Task: estimate the r2SCAN+U result for the (001) surface of MnCrF4 in P21/c (ending in F over F and MnCr, from the bulk band edges).
Answer: ionization energy 4.94 eV

Task: estimate the r2SCAN+rVV10 with HSE06 band edges result for Sb incorporated on the Te sublattice in PrNaTe$_{2}$ in Fd-3m (in the growth that favours it most) (remark: further charges may be stable).
Answer: formation energy with Fermi level at valence band top (charge +3) 1.09 eV, formation energy with Fermi level at valence band top (charge +2) 1.07 eV, formation energy with Fermi level at valence band top (charge +1) 1.19 eV, formation energy with Fermi level at valence band top (charge 0) 1.26 eV and formation energy with Fermi level at valence band top (charge -1) 1.93 eV